DFT-PBE gives ZnHgMg2O4 (010) (space group Amm2) (15.9 Å thick film) a surface formation energy of 0.7 J/m2.
PBE+U gives 2H delafossite CuGaO2 (10-10) (7.9 Å thick film) (remark: doubtful: it includes the strain energy of another functional's geometry) a surface formation energy of 0.7 J/m2.
WC gives Mg(Li) in lithium aluminide (LiAl) (space group R-3m) (+2% equibiaxial strain parallel to (111), Mg doping level 25%) a near-Fermi-level density of states (DOS, window half-width ≈ 0.4 eV) of 0.320 states/eV per atom.
PET-MAD-S 1.6 (machine-learned potential) predicts that neutral Va(Si) (site 2 of 2) in dipalladium silicide (Pd2Si) (space group P31m) (Si-rich case, periodic cell with 27 atoms) has a defect formation enthalpy ΔH_f of 2.2 eV.
DFT-PBE gives the (010) surface of HfZrO4 (space group Pmmn) (3.6 Å film) an electron affinity (EA) of 2.5 eV.
DFT-PBEsol predicts that the (001) surface of MoFe2B4 (space group Immm) (12.5 Å film) has a near-Fermi-level density of states (DOS, window half-width ≈ 0.2 eV) of 0.507 states/eV per atom, a degree of spin polarisation around E_F of -47.14 % and a maximum spin magnetic moment on a single atom of 1.511 μB.
DFT-PBE predicts that Pb substituting for Ga in zinc-blende GaAs (space group F-43m) (1 in 16) (remark: doubtful: it includes the strain energy of another functional's geometry) has a substitutional energy of 1.7 eV.
DFT-PBE gives Ni substituting for Cu in AgCuAl6 (space group Pmmm) (1 in 4) a cell length a of 2.826 Å, a unit-cell parameter b of 5.744 Å, a c of 7.816 Å, an avg. dopant–NN distance (12 neighbors) of 2.719 Å and a change in cell volume per atom of -0.485 %.
PBE+U gives neutral Ti(i) in Ti2MgP2O10 (space group P21/c) (periodic cell with 30 atoms) a total spin moment m_s of the cell of 0.000 μB and a maximum spin magnetic moment on a single atom of 0.715 μB.
PBE+D3(BJ) predicts that a sheet of TaGaTe4 (space group P2/m) (1-layer slab) has an E_f of 0.0 eV/atom.
BLYP predicts that neutral Va(Ta) in TaNaN2 (space group R-3m) (28-site supercell, all Δμ = 0 relative to the elemental phases) (remark: doubtful: it includes the strain energy of another functional's geometry) has a defect formation enthalpy ΔH_f of 10.4 eV.
DFT (LDA) predicts that Al5GaAs5P (space group Pmm2) has a volume per atom of 22 A^3/atom.